DFT results

When BaCoTe2O8 (space group C2/m) is calculated with DFT-HSE06, the formation energy from the elements is -1.4 eV atom⁻¹.
When orthorhombic WMo2Ge6 (space group Fmmm, orthorhombic) is calculated with DFT-r2SCAN, the formation energy from the elements is 0.0 eV atom⁻¹.
We ran DFT-r2SCAN on tetragonal BaAu2Si (space group I41/amd, tetragonal) and found that its formation energy from the elements is -0.6 eV atom⁻¹.
When triclinic HfSnS2SeTe (space group P1, triclinic) is calculated with r²SCAN+D3(BJ), the formation energy from the elements is -0.9 eV atom⁻¹.
We ran DFT-PBEsol on monoclinic Ta4Mo3 (space group C2/m, monoclinic) and found that its formation energy from the elements is -0.2 eV atom⁻¹.
We ran MACE-MPA-0 (machine-learned potential) on orthorhombic YNiAl2 (space group Cmmm, orthorhombic) and found that its formation energy from the elements is -0.6 eV atom⁻¹.
We ran DFT-HSE06 on orthorhombic TiNb2Ge6 (space group C222, orthorhombic) (remark: doubtful: it includes the strain energy of another functional's geometry) and found that its formation energy from the elements is -0.4 eV atom⁻¹.
When Ca2SnTe3 (space group P-3m1) is calculated with DFT-PBEsol, the formation energy from the elements is -1.2 eV atom⁻¹.
When tetragonal Ta4NbC4 (space group I4/m, tetragonal) is calculated with r²SCAN+SOC, the formation energy from the elements is -0.7 eV atom⁻¹.
When tetragonal TiRhPtZn (space group I-4m2, tetragonal) is calculated with DFT-PBEsol, the formation energy from the elements is -0.8 eV atom⁻¹.
When orthorhombic La4PdPtN4 (space group Cmmm, orthorhombic) is calculated with vdW-DF3-opt2, the formation energy from the elements is -1.4 eV atom⁻¹.
When tetragonal Sc2RuBi (space group P4/mmm, tetragonal) is calculated with DFT-r2SCAN, the formation energy from the elements is -0.6 eV atom⁻¹.
When GaTaO4 (space group Pnc2) is calculated with OFR2 (remark: doubtful: it includes the strain energy of another functional's geometry), the formation energy from the elements is -2.5 eV atom⁻¹.
We ran PET-OMAD-S (machine-learned potential) on tetragonal ordered Mg0.2Zn0.8Zr (space group P4/mmm, tetragonal) and found that its formation energy from the elements is -0.2 eV atom⁻¹.
When orthorhombic La3AgAu (space group Cmcm, orthorhombic) is calculated with MACE-MPA-0 (machine-learned potential), the formation energy from the elements is -0.4 eV atom⁻¹.
When monoclinic Pb2Cd2Sn4TeS7 (space group Cm, monoclinic) is calculated with PET-OMat-S (machine-learned potential), the formation energy from the elements is -0.4 eV atom⁻¹.
When ZrGe3O8 (space group P2) is calculated with DFT (LDA) (remark: doubtful: it includes the strain energy of another functional's geometry), the formation energy from the elements is -2.5 eV atom⁻¹.
When trigonal FrK2F3 (space group P-3m1, trigonal) is calculated with DFT-PBEsol, the formation energy from the elements is -2.6 eV atom⁻¹.
When B2NP (space group Pmn21) is calculated with PET-MAD-S 1.6 (machine-learned potential), the formation energy from the elements is -0.4 eV atom⁻¹.
We ran PET-OMat-S (machine-learned potential) on monoclinic tin sesquisulfide (Sn2S3) (space group P21/m, monoclinic) (remark: doubtful: it includes the strain energy of another functional's geometry) and found that its formation energy from the elements is -0.4 eV atom⁻¹. In experiments on Sn2S3 (orthorhombic, Pnma), the formation enthalpy is -263.6 kJ/mol (298 K).
When tetragonal PH4I (space group P4/nmm, tetragonal) is calculated with MACE-MPA-0+D3(BJ) (machine-learned potential), the formation energy from the elements is -0.3 eV atom⁻¹. In experiments on it, the formation enthalpy is -16.7 kcal/mol (298 K).
When monoclinic Sr4HfTi3O11 (space group Pm, monoclinic) is calculated with r²SCAN+D3(BJ)-ATM (remark: doubtful: it includes the strain energy of another functional's geometry), the formation energy from the elements is -3.4 eV atom⁻¹.
When orthorhombic Mo2S2TeSe (space group Imm2, orthorhombic) is calculated with DFT (LDA) (remark: doubtful: it includes the strain energy of another functional's geometry), the formation energy from the elements is -0.7 eV atom⁻¹.
When monoclinic ZnCu3Sn3SiP8 (space group C2, monoclinic) is calculated with DFT-PBEsol, the formation energy from the elements is -0.1 eV atom⁻¹.
We ran DFT-HSE06 on monoclinic Zn6S5Se (space group C2, monoclinic) and found that its formation energy from the elements is -1.0 eV atom⁻¹.
We ran SevenNet-0 (machine-learned potential) on Sr4HfTiO8 (space group Cmmm) and found that its formation energy from the elements is -3.2 eV atom⁻¹.
When Li4TaNbV2S8 (space group Imm2) is calculated with BLYP (remark: doubtful: it includes the strain energy of another functional's geometry), the formation energy from the elements is -1.2 eV atom⁻¹.
When orthorhombic ScPdAg (space group Cmcm, orthorhombic) is calculated with SevenNet-0 (machine-learned potential), the formation energy from the elements is -0.7 eV atom⁻¹.
We ran rMS-RPBEl on Mg6Pd8SbAs (space group P2/m) (remark: doubtful: it includes the strain energy of another functional's geometry) and found that its formation energy from the elements is -0.7 eV atom⁻¹.
We ran DFT (LDA) on LaLuCr2CSi2 (space group Cmcm) (remark: doubtful: it includes the strain energy of another functional's geometry) and found that its formation energy from the elements is -0.5 eV atom⁻¹.
When hexagonal NiCo2Ge2 (space group P-6m2, hexagonal) is calculated with DFT-HSE06 (remark: not the ground state; doubtful: it includes the strain energy of another functional's geometry), the formation energy from the elements is -0.1 eV atom⁻¹.
We ran N12 on tetragonal Sc2Cu2Sn (space group P4/mbm, tetragonal) and found that its formation energy from the elements is -0.4 eV atom⁻¹.